MoOCl4 on Si-terminated tetragonal MoSi2(112) was studied in RPBE//rev-vdW-DF2 (remark: the same calculation in rev-vdW-DF2 missed its lab check; the surface itself rearranges), where its energy of adsorption (negative = exothermic) equals -1.55 eV and its ΔEf [Mo(s), HCl(g), H2O(g), H2(g) reference] equals -2.23 eV.
SiH4 on the (101) surface of α-cristobalite SiO2 carrying 4.9 F atoms per nm² (associative (non-dissociative) adsorption at 0.61 nm⁻²) was studied in CCSD(T)-corrected RPA+rSE//r2SCAN+rVV10 (remark: not checked against measurements), where its adsorption energy, defined as E(adsorbate/surface) − E(surface) − E(free adsorbate) equals -0.16 eV.
Within HSE06-D3//r2SCAN+rVV10, SiMe4 adsorbed on fluorinated monoclinic HfO2(-111), with 18.3 F per nm² (coverage 0.76 per nm², intact) (remark: not checked against measurements; the surface is metastable, as it has a lower form; a bond of the surface opens) is found to have an adsorption energy, defined as E(adsorbate/surface) − E(surface) − E(free adsorbate) of -0.55 eV.
SiMe4 adsorbed on a free monolayer of h-BN (associative (non-dissociative) adsorption at 0.74 nm⁻²) was studied in r2SCAN+rVV10 in VASP (remark: not checked against measurements), where its adsorption energy, defined as E(adsorbate/surface) − E(surface) − E(free adsorbate) equals -0.32 eV.
Within rev-vdW-DF2, SiH3N(C(CH3)(NCH3))(CH3) adsorbed on Sc/Si-terminated ScSi(010) (axes c < a < b) (remark: this method missed its lab check) is found to have an energy of adsorption (negative = exothermic) of -2.36 eV and a ΔEf [CH4(g)/NH3(g)/SiH4(g)/H2(g) reference] of 1.91 eV.
Within rev-vdW-DF2//r2SCAN+rVV10, Cl2 on the 2×1 Si(100) surface, each dimer half NH2- and half H-terminated, with the NH2 ends all on one side of the row (associative (non-dissociative) adsorption at 0.85 nm⁻²) (remark: not checked against measurements; at best metastable, as a reacted form is lower in r2SCAN+rVV10) is found to have an adsorption energy, defined as E(adsorbate/surface) − E(surface) − E(free adsorbate) of -0.69 eV.
Al bearing 3 N(CH3)2 ligands, adsorbed on the mixed Al–Ni-terminated (110) facet of NiAl was studied in rev-vdW-DF2 (remark: this method missed its lab check), where its energy of adsorption (negative = exothermic) equals -2.57 eV and its ΔEf [Al(s), CH4(g), NH3(g), H2(g) reference] equals 2.40 eV.
Within HSE06-D3//r2SCAN+rVV10, H2 adsorbate on a substrate-free MoS2 monolayer (associative (non-dissociative) adsorption at 0.72 nm⁻²) (remark: not checked against measurements) is found to have an adsorption energy, defined as E(adsorbate/surface) − E(surface) − E(free adsorbate) of -0.06 eV.
CH3C(CH2)NCCH2 adsorbate on NiSi2(111), Si-terminated was studied in rev-vdW-DF2 (remark: this method missed its lab check), where its energy of adsorption (negative = exothermic) equals -2.42 eV and its energy of formation from CH4(g), NH3(g) and H2(g) equals 5.07 eV.
SiMe4 adsorbed on Si0.5Ge0.5(100)-(2×1), with one H on each dimer atom (associative (non-dissociative) adsorption at 0.82 nm⁻²) was studied in RPBE-D3//r2SCAN+rVV10 (remark: not checked against measurements; one random arrangement of the alloy), where its adsorption energy, defined as E(adsorbate/surface) − E(surface) − E(free adsorbate) equals -0.32 eV.
Within RPBE-D3//r2SCAN+rVV10, atomic N adsorbed on hydroxylated wurtzite ZnO(10-10), with 3.0 terminal OH, 3.0 bridging OH and 3.0 H2O per nm² (coverage of 0.75 × 10¹⁴ cm⁻²) (remark: not checked against measurements; at best metastable, as a reacted form is lower in r2SCAN+rVV10; a bond of the surface opens) is found to have an adsorption energy, defined as E(adsorbate/surface) − E(surface) − E(free adsorbate) of -1.08 eV and an adsorption energy relative to ½ N2 of 3.97 eV.
(CH3)3CNH2* on Ru(0001) at an EtCp precoverage of 1.9 nm⁻² (1.59 nm² surface supercell) was studied in RPBE//rev-vdW-DF2 (remark: the same calculation in rev-vdW-DF2 missed its lab check on clean surfaces), where its energy of adsorption (negative = exothermic) equals 0.13 eV.
Within rev-vdW-DF2//r2SCAN+rVV10, (benzene)(1,3-cyclohexadiene)ruthenium adsorbed on amorphous Si3N4 with 4.3 NH2 and 4.3 NH per nm² (associative (non-dissociative) adsorption at 0.86 nm⁻²) (remark: not checked against measurements; one small patch, and a learned potential made the glass; the surface is metastable, as it has a lower form) is found to have an adsorption energy, defined as E(adsorbate/surface) − E(surface) − E(free adsorbate) of -0.79 eV.
TiCl4 adsorbed on AlN(10-10), with one NH2 on each top Al and one H on each top N (coverage 1.08 per nm², intact) was studied in RPBE-D3//r2SCAN+rVV10 (remark: not checked against measurements), where its adsorption energy, defined as E(adsorbate/surface) − E(surface) − E(free adsorbate) equals -1.62 eV.
Within r2SCAN+rVV10//rev-vdW-DF2, Zn(C2H5)F/Mo(110) (remark: the same calculation in rev-vdW-DF2 missed its lab check; some starts fell apart, so it may be short-lived) is found to have an energy of adsorption (negative = exothermic) of -2.20 eV and a ΔEf [Zn(s), CH4(g), HF(g), H2(g) reference] of -0.10 eV.
Within vdW-DF2, HCl on clean Re(0001) (associative (non-dissociative) adsorption at 0.95 nm⁻²) (remark: the same calculation in r2SCAN+rVV10 missed its lab check; at best metastable, as a reacted form is lower in r2SCAN+rVV10) is found to have an adsorption energy, defined as E(adsorbate/surface) − E(surface) − E(free adsorbate) of -0.18 eV.